Calculated properties

r2SCAN+rVV10 run on SrHfO3 (001) (Pnma)/CuGaSe2 (110) (I-42d) stack finished: ideal work of separation (W_sep) = 1.06 J m⁻², shortest distance across the interface = 1.87 angstrom, interface dipole = -1.00 eV